Computed values

crystal; space group; method; work function [eV]
(001)-oriented ThMn4Al8 surface; I4/mmm; r2SCAN; 3.60